Computed values

r2SCAN run on Ag₂SiO₃ (P2₁2₁2₁) finished: net moment = 0.00 μB/atom
r2SCAN run on rock-salt ScN (Fm-3m) finished: net moment = 0.00 μB/atom
r2SCAN run on HfTaC₂ (R-3m) finished: net moment = 0.00 μB/atom
r²SCAN+rVV10 run on CaC₄O₄ (I4₁/amd) finished: net moment = 0.00 μB/atom